crystal & symmetry & case & method & result \\
\hline
W3S2 & I4/mmm, no. 139 & cell parameters taken from Nb3S2 & r2SCAN+rVV10 & ⟨dNN⟩ 2.539 Å; first-shell ⟨d⟩ at the W site 2.666 Å \\
Sr2Rh2Pt & Immm & on the lattice of Sr2Rh2Ni & r2SCAN & ⟨dNN⟩ 2.768 Å; avg. NN distance at the Pt site (4 neighbors) 2.577 Å \\
CrSn2O6 & P42/mnm, no. 136 & uniaxially strained by -2.4% along [110], zero transverse strain & r2SCAN & ⟨dNN⟩ 1.934 Å; d_min(O–first shell) 1.867 Å; largest O–ligand distance in the first coordination shell 2.091 Å \\
AuAg2Sn2 & Pmma, no. 51 & cell parameters taken from AuCo2Sn2 & r2SCAN & ⟨dNN⟩ 2.630 Å; first-shell ⟨d⟩ at the Ag site 2.694 Å \\
TiRuAs & P-62m & on the lattice of TiFeAs & PBEsol & ⟨dNN⟩ 2.413 Å; avg. NN distance at the Ru site (12 neighbors) 2.641 Å \\
ReSeTe & - & sheet & r2SCAN+rVV10 & ⟨dNN⟩ 2.587 Å; vertical distance between the top and bottom atoms 10.99 Å; lattice parameter a 3.292 Å; avg. NN distance at the Re site (6 neighbors) 2.638 Å \\
Mn5Pt & P-62m, no. 189 & cell parameters taken from Mn5Ni & r2SCAN & ⟨dNN⟩ 2.416 Å; avg. NN distance at the Pt site (12 neighbors) 2.465 Å \\
PtSe5SF2 & P1, no. 1 & cell parameters taken from NiSe5SF2 & r2SCAN+rVV10 & ⟨dNN⟩ 2.164 Å; avg. NN distance at the Pt site (2 neighbors) 1.984 Å \\
nickel diphosphide & Pa-3, no. 205 & cell parameters taken from PtP2 & r2SCAN & ⟨dNN⟩ 2.278 Å; avg. NN distance at the Ni site (6 neighbors) 2.399 Å \\
SnB2VO6 & R-3 & -2.4% uniaxial strain along [0001], other dimensions held & HSE06 & ⟨dNN⟩ 1.538 Å; d_min(V–first shell) 1.917 Å; largest V–ligand distance in the first coordination shell 1.917 Å \\
V2O5 & Pbam & +4.5% shear strain between [010] and [001] & r2SCAN & ⟨dNN⟩ 1.690 Å; d_min(O–first shell) 1.631 Å; largest O–ligand distance in the first coordination shell 1.821 Å \\
Ca2MgNi4Al3 & P-4m2, no. 115 & cell parameters taken from Ca2MgPt4Al3 & r2SCAN & ⟨dNN⟩ 2.654 Å; first-shell ⟨d⟩ at the Ni site 2.526 Å \\
Ba2SnAl & R3m, no. 160 & cell parameters taken from Ba2GaAl & r2SCAN & ⟨dNN⟩ 3.050 Å; avg. NN distance at the Sn site (3 neighbors) 2.696 Å \\
Sr4In3AuN4 & I4mm, no. 107 & ε_biax = +1.5% in the (001) plane, all other strains zero & r2SCAN & ⟨dNN⟩ 2.245 Å; d_min(Au–first shell) 2.095 Å; largest Au–ligand distance in the first coordination shell 2.095 Å \\
NbV5 & P-3m1, no. 164 & uniaxially strained by +2% along [0001], zero transverse strain & r2SCAN & ⟨dNN⟩ 2.594 Å; d_min(Nb–first shell) 2.660 Å; largest Nb–ligand distance in the first coordination shell 2.686 Å \\
cobalt monoselenide & R-3m, no. 166 & cell parameters taken from MnSe & PBEsol & ⟨dNN⟩ 2.649 Å; avg. NN distance at the Co site (6 neighbors) 2.649 Å \\